1. (111) surface of platinum: RPBE lowest exchange energy Eex with the second layer 0.00 eV, ΔE(OH) − ΔE_scaling(OH) 0.24 eV
2. AgCaSi(101) surface (Pnma): r2SCAN meta-GGA E_surf 0.75 J/m²
3. LuN5Sc4 (R-3m): r2SCAN meta-GGA magnetic moment per atom 0.00 Bohr magnetons per atom
4. Ga2Pd6Pr3 (Immm): r2SCAN meta-GGA ΔEf -0.82 eV atom⁻¹